{"formula": "trigonal Se", "sg": "P3_221", "case": "H_{i}^0 center, 27-atom supercell, elemental reference states", "xc": "PBEsol+D3", "remark": "doubtful: it includes the strain energy of another functional's geometry", "defect formation energy [eV]": 0.5}
{"formula": "1T-TiS2", "sg": "P-3m1", "case": "Ti_{i}^0 center, 27-atom supercell at +1.5% equibiaxial strain parallel to (0001), S-rich growth conditions", "xc": "MACE-MPA-0 (machine-learned potential)", "remark": "doubtful: it includes the strain energy of another functional's geometry", "defect formation energy [eV]": 0.6}